We ran PBEsol on the neutral O self-interstitial (O<sub>i</sub>) in cuprite cuprous oxide (24-site supercell) (remark: doubtful: the moment doesn't fit the electron count, so bands are partly filled on this k-mesh) and found that its net spin moment of the cell is 1.671 μB and its largest spin moment on one atom is 0.331 μB.
We ran PBEsol on ZrTaN [P31m] and found that its density of states within about 0.4 eV of the Fermi level is 0.450 states/eV per atom.
When the (100) face of ordered Sn<sub>0.5</sub>Si<sub>0.5</sub>O<sub>2</sub> [Pmn2<sub>1</sub>] (4.4 Å thick film) is calculated with PBEsol, the mean distance to the nearest neighbour is 1.738 Å, the distance between the film's outermost nuclei is 4.623 Å and the shortest distance between two atoms is 1.550 Å.
We ran r2SCAN on substitutional Sb on the S site (Sb<sub>S</sub>) (next to 3 W) in WTaS<sub>4</sub> [P-6m2] (doped with 25% antimony) and found that its density of states within about 0.4 eV of the Fermi level is 0.626 states/eV per atom.
When Li4SiO4 [Cmcm] is calculated with PBE, the mean electronic relative permittivity is 2.738 and the long-wavelength refractive index (mean over directions) is 1.655. In the lab, Li4SiO4 (P21/m) shows a refractive index of 1.6 (single value listed).
We ran PET-MAD-S 1.6 (machine-learned potential) on a neutral Ge vacancy defect (Vac<sub>Ge</sub>) (site 5 of 5) in ordered Sn<sub>0.2</sub>Ge<sub>0.8</sub> [Cm] (30-atom cell, Ge-rich growth conditions) and found that its defect formation energy is 2.42 eV.
We ran PBEsol on a neutral Zr vacancy defect (Vac<sub>Zr</sub>) (site 2 of 2) in Zr<sub>2</sub>Hf<sub>2</sub>N<sub>3</sub> [R3m] (28-site supercell) and found that its mean outward shift of the defect site's first shell of neighbours is 0.103 Å and its largest shift of a host atom is 0.128 Å.
We ran PBE on the neutral N self-interstitial (N<sub>i</sub>) in wurtzite gallium nitride [P6<sub>3</sub>mc] (36-site supercell) and found that its calculated widest gap near the Fermi level is 0.469 eV and its calculated gap between filled and empty levels is 0.000 eV. As measured, undoped GaN (wurtzite, P63mc) has a band gap of 3.4 eV (at Γ).